Computed values

formula	symmetry	system	theory	incompressibility [GPa]	experimental value
GaAlSb2	P-4m2	-	PET-OMat-S (machine-learned potential)	48	-
B1 MgS	-	-	DFT (PBEsol)	79	bulk modulus = 78.9 GPa
orthorhombic Ge₂SSe	Pmc2₁, No. 26	-	rVV10	30	-
B2 RuHf	-	-	DFT (PBEsol)	217	-
orthorhombic ZnSiO₃	Ibam, No. 72	relaxed from Ibam	SevenNet-0 (machine-learned potential)	121	ZnSiO3 (clinopyroxene P21/c): bulk modulus = 68 GPa (high-pressure phase)
tetragonal B₂SbAs	P4̄m2, No. 115	-	DFT (PBEsol)	120	-
NiSbTe4	P2/m	-	DFT-LDA	56	-
orthorhombic niobium vanadium oxide Nb₃VO₈	Cmmm, No. 65	-	PET-OMat-S (machine-learned potential)	183	-
orthorhombic Cd₄Se₃Te	Pmm2, No. 25	in the Hg₄Se₃Te lattice	PET-MAD-S 1.6 (machine-learned potential)	39	-
ZrMoCN	P3m1	-	SevenNet-l3i5 (machine-learned potential)	288	-
PtGaAl	R-3m	-	PET-OMat-S (machine-learned potential)	110	-
cubic Y₄PTe₃	Pm3̄m, No. 221	-	DFT (PBEsol)	75	-
AuNi2Sn	Ama2	-	SevenNet-l3i5 (machine-learned potential)	126	-
Cs2PbCdBr6	P4/mmm	-	PET-OMat-S (machine-learned potential)	20	-
rhombohedral gallium aluminum arsenide Ga₂Al₃As₅	R3m, No. 160	-	DFT-LDA	75	-
hexagonal GaBN₂	P6̄m2, No. 187	-	DFT-LDA	102	-
rhombohedral HgGeO₃	R32, No. 155	-	SevenNet-l3i5 (machine-learned potential)	141	-
Sr2HfGeO6	Fm-3m	-	MACE-MPA-0 (machine-learned potential)	165	-
tetragonal magnesium zirconium hafnium oxide Mg₂ZrHfO₆	P4/mmm, No. 123	-	DFT (PBE)	163	-
FeNbSb half-Heusler	-	-	PET-OMat-S (machine-learned potential)	145	-
rutile TiO₂	P4₂/mnm, No. 136	-	LDA+U	241	bulk modulus = 215.5 GPa (rutile, adiabatic, ultrasonic)
Zr7NbC4	R3m	-	SevenNet-l3i5 (machine-learned potential)	120	-
body-centered cubic Nb	-	-	RPBE	166	bulk modulus = 171.62 GPa (298 K)
cubic niobium germanide NbGe	Fm3̄m, No. 225	-	DFT-LDA	164	-
trigonal indium aluminum nitride In₅AlN₆	P3m1, No. 156	-	DFT (PBEsol)	143	-
monoclinic scandium aluminum nitride Sc₃AlN₄	Pm, No. 6	in the In₃AlN₄ lattice	SevenNet-l3i5 (machine-learned potential)	109	-
monoclinic iron cobalt nickel boride Fe₅CoNi₂B₈	Pm, No. 6	-	MACE-MPA-0 (machine-learned potential)	248	-
MnTi2HfO6	R3	-	PET-OMat-S (machine-learned potential)	172	-
monoclinic yttrium indium nitride YIn₅N₆	P2/m, No. 10	-	PET-OMAD-S (machine-learned potential)	161	-
tetragonal barium lead fluoride BaPbF₄	P4/nmm, No. 129	-	PET-MAD-S 1.6+D3(BJ) (machine-learned potential)	30	-
R8 Si	-	-	DFT (r2SCAN)	87	bulk modulus = 108 GPa (Si-XII (r8), pressure derivative fixed at 5, compression)
orthorhombic indium copper oxide InCu₃O₂	Cmme, No. 67	-	MACE-MPA-0 (machine-learned potential)	68	-